Calculated properties

formula, space group, system, theory, result
B3 In1 Sb4, "R3m, No. 160", -, PET-OMat-S (machine-learned potential), lowest optical phonon at the zone centre (negative if imaginary) 27.89 cm⁻¹
As3 Ga5 Sb2, "Imm2, No. 44", -, GGA-PBE, energy of formation -0.25 eV/atom
zinc-blende AlAs, F-43m, "+2.4% uniaxial strain along [001], other dimensions held", GFN1-xTB (tight binding), "energy relative to the unstrained cell 3.453 meV/atom; uniaxial stress, positive in tension 2.099 GPa"
O2 Sr1 Te1 Zr1, "P4/mmm, No. 123", -, r2SCAN+D3(BJ), bulk modulus 95 GPa
Bi1 Li1 S2, "R-3m, No. 166", -, GGA-PBEsol, calculated smallest direct gap 1.291 eV
La1 Mg4 Na1 Sb4, "P2/m, No. 10", -, PET-OMat-S+D3(BJ) (machine-learned potential), shear modulus (Hill average) 24.61 GPa; Young's modulus (Hill average) 61.74 GPa
Al1 Ga1 In2 S1 Se3, "P3m1, No. 156", "under uniaxial strain of +1.6% in the [1-100] direction, other dimensions fixed", PBE+D3(BJ), mean electron mass 0.13 m_e
Ba2 Ca1 S6 W1, "I4/m, No. 87", +1% isotropic strain within the (100) plane, vdW-DF2, calculated smallest direct gap 0.489 eV